HSE06 predicts that BaZr3O4N2 (C2/m) has a theoretical least direct gap of 3.67 eV.

r²SCAN predicts that Ba2Fe3RuGe4 (C2, #5) has a formation energy of -0.2 eV/atom.